First-principles data

| Formula | Symmetry | System | Functional | Mean distance to the nearest neighbour [Å] | Distance between the film's outermost nuclei [Å] | Shortest distance between two atoms [Å] |
|---|---|---|---|---|---|---|
| AgBO2 (001) surface | C2/c | 11.4 Å slab | HSE06 | 1.602 | 10.68 | 1.289 |
| Ag2GeS4Sr (001) surface | I222 | 3.8 Å slab | HSE06 | 2.427 | 2.860 | 2.276 |
| As2BIn2P (100) surface | Imm2 | 7.6 Å slab | r2SCAN | 2.310 | 6.362 | 1.930 |
| C4HfW3 (010) surface | C2/m | 6.2 Å slab | r2SCAN | 2.043 | 4.859 | 1.959 |
| WRu2Ga | P4/mmm | (110) surface, 4.2 Å film | r2SCAN | 2.547 | 2.469 | 2.503 |
| KTlS | P21/m | (100) surface, 5.6 Å film | HSE06 | 2.956 | 3.168 | 2.883 |
| CdK2S4Sn (001) surface | I-42m | 16.8 Å slab | HSE06 | 2.617 | 16.38 | 2.365 |
| HfNb2N | P4/nmm | (100) surface, 9.7 Å film | r2SCAN | 2.303 | 8.239 | 1.970 |
| Co2Ga2Sn (0001) surface | P-3m1 | 14.6 Å slab | r2SCAN | 2.436 | 13.19 | 2.359 |
| B3Ir (11-20) surface | P-6m2 | 7.3 Å slab | r2SCAN | 1.795 | 5.927 | 1.578 |
| Co2Se2Tl (101) surface | I4/mmm | 10.9 Å slab | PBEsol | 2.354 | 10.49 | 2.151 |
| Al3Ir2NiY3 (10-10) surface | P-62m | 17.9 Å slab | r2SCAN | 2.669 | 16.78 | 2.541 |
| Co2Ni2Pd (110) surface | I4/mmm | 3.6 Å slab | r2SCAN | 2.400 | 2.000 | 2.344 |
| Cd5S2Se3 (100) surface | C2 | 9.5 Å slab | HSE06 | 2.467 | 9.097 | 2.337 |
| Hf2B3 | Cmcm | (100) surface, 6.9 Å film | r2SCAN | 2.057 | 5.305 | 1.783 |
| CuSrZn3 (100) surface | Cmcm | 9.0 Å slab | r2SCAN | 2.620 | 8.661 | 2.423 |